DFT results

With r²SCAN, we obtain for Ba3SrBiSb (Pmmm) (2 + 2 superlattice) a DOS near E$_{F}$ (about ±0.4 eV) of 0.447 states/eV per atom.